PtZn₃ (P6̄m2)
functional: optPBE-vdW
basal-plane ρλ: 10.43 10⁻¹⁶ Ω m²
ρλ product along [001]: 9.141 10⁻¹⁶ Ω m²